At the r²SCAN level, Mg impurity at the Σ9 (114)[1-10] symmetric tilt grain boundary in body-centered cubic Mo (solute on the Mo site 2.1 Å away from the interface plane, boundary area of 0.84 nm² per solute atom) (remark: this method missed its lab check) shows a solute segregation energy, referenced to a substitutional site in bulk Mo (negative values favour segregation) of -0.10 eV.